Computed values

We ran r2SCAN+rVV10 shifted to the HSE06 gap on Ba$_4$CaCl$_{10}$ in R$\bar{3}$m and found that its photon energy hν at the 1 per micron onset of direct absorption is 6.93 eV, its calculated optical absorption onset relative to E$_g$ is 0.48 eV, its photon energy hν at the 10 per micron onset of direct absorption is 7.33 eV, its α$_{dir}$(589 nm) is 0.00 per μm and its ideal solar cell efficiency η (thickness L = 0.5 μm, direct absorption) is 0.0 %.

We ran HSE06 on C$_{12}$H$_{16}$N$_2$O$_4$ in P2$_1$/c and found that its calculated smallest direct gap is 4.37 eV and its calculated SOC-corrected band gap is 4.37 eV.

We ran r2SCAN+U on UWO$_5$ in P222$_1$ and found that its effective electron mass in the b direction is 7.3 m0, its electron mass parallel to the c-axis is 11 m0 and its electron effective mass m$_e$* along the a direction is 17 m0.

When Ti$_2$Nb$_5$Ru in Pbam is calculated with r2SCAN, the atomic volume is 17.0 Å³/atom.

We ran r2SCAN+rVV10 on SrAuVTe3 in P21/m and found that its logarithmic derivative of the magnetic moment with respect to volume is 0.49 and its bulk modulus under hydrostatic loading is 39.9 GPa.

When ScPd$_3$In$_2$ in P$\bar{3}$m1 is calculated with r2SCAN, the intraband plasma frequency is 5.02 eV, the √⟨v_F²⟩ is 6.28 ×10⁵ m/s, the resistivity–mean free path product (ρλ) is 12.8 ×10⁻¹⁶ Ω m², the plasma frequency along the direction where it is lowest is 4.38 eV, the maximum Drude plasma frequency is 5.31 eV and the resistivity × MFP along the best axis is 11.6 ×10⁻¹⁶ Ω m².

We ran r2SCAN+U shifted to the HSE06 gap on Ba2MnTeO6 in Fm-3m and found that its long-wavelength index of refraction is 2.02, its high-frequency dielectric constant ε$_∞$ is 4.09, its refractive index at 589 nm is 2.08, its photon energy hν at the 1 per micron onset of direct absorption is 3.48 eV, its calculated optical absorption onset relative to E$_g$ is 1.17 eV and its photon energy hν at the 10 per micron onset of direct absorption is 4.24 eV.

When NbW in Fd$\bar{3}$m is calculated with r2SCAN, the average partial charge on niobium by Bader partitioning is 0.56 e and the average partial charge on tungsten by Bader partitioning is -0.56 e.

We ran r2SCAN+rVV10 on C$_7$H$_5$N in C2/c and found that its VB1–VB2 splitting is 0.13 eV.

When CuPSe$_3$ in C2/m is calculated with r2SCAN+rVV10, the elastic modulus c$_{46}$ is -3.8 GPa.

When orthorhombic nickel(III) phosphate in No. 33 is calculated with r2SCAN+U, the P–O nearest-neighbor distance is 1.54 Å and the Ni–O nearest-neighbor distance is 1.83 Å.

When C$_{20}$H$_{34}$N$_4$O$_4$S$_2$ in P$\bar{1}$ is calculated with r2SCAN+rVV10 shifted to the HSE06 gap, the long-wavelength index of refraction is 1.68, the high-frequency dielectric constant ε$_∞$ is 2.83, the refractive index at 589 nm is 1.71, the long-wavelength birefringence is 0.232, the optical birefringence at 589 nm is 0.262 and the V-number is 32.

When PbPt$_2$O$_4$ in P$\bar{1}$ is calculated with HSE06, the calculated SOC-corrected band gap is 0.00 eV.

When Ba$_4$S$_3$ in R$\bar{3}$m is calculated with r2SCAN+rVV10, the incompressibility is 30 GPa.

When Ag$_2$SbTe$_3$ in Immm is calculated with r2SCAN+rVV10, the incompressibility is 62 GPa.

We ran r2SCAN on Ni$_2$MnS$_4$ in Imma and found that its atomic volume is 15.9 Å³/atom.